The recoil ejection of CuI from the surface of initially bare Cu(111), then modified (added I: 6.1 per nm²) (kick along the outward normal to the group CuI as a whole with ligands that it shared with its neighbours, which has 9 Cu-Cu and 2 I-Cu bonds to the surface and whose Cu lies 2.22 Å below the highest atom, 0.66 nm² cell at 0 K) was studied in r²SCAN, where its mean length of its Cu-Cu bonds to the surface (before the kick) equals 2.52 Å, its mean length of its I-Cu bonds to the surface (before the kick) equals 2.66 Å, its Cu-I bond length within the group (before the kick) equals 2.66 Å, its total Bader charge of the group (before the kick) equals -0.20 e, its Bader charge of the kicked Cu (before the kick) equals 0.08 e and its mean Bader charge of the Cu bonded to it (before the kick) equals 0.06 e.